First-principles data

1. NASICON-type AgHf2(PO4)3(01-12) surface: r²SCAN surface energy 0.84 J/m^2
2. MgZn4Se5(100) surface (I-4, No. 82): r²SCAN surface energy 0.55 J/m^2
3. Lu4Mg3O9(0001) surface (R32, No. 155): r²SCAN surface energy 1.34 J/m^2
4. La2Ni16Ga (R3m), (21-31) surface: r²SCAN surface energy 1.92 J/m^2